Simulation summary

Sn3SiGe3C3 (space group Cm) by DFT (r2SCAN) -> D_calc 6.020 g/cm3, average nearest-neighbor distance ⟨d_NN⟩ 2.149 Å, a-axis lattice constant 20.75 Å, cell length b 3.398 Å, c-axis length 5.139 Å, β angle of the conventional unit cell 103.7 °